DFT results

* TaNbP2 (tantalum niobium phosphide) (P3m1, #156): DFT-PBE mean Fermi velocity 2.189 10⁵ m/s